First-principles data

Ba₂Cu₃O₅ (Cmmm) by PBEsol+DMFT → highest long-lived on-site d-electron moment in the paramagnetic (PM) phase 0.364 Bohr magnetons, largest instantaneous d-electron local moment 0.908 Bohr magnetons, quasiparticle mass enhancement factor m*/mb 3.249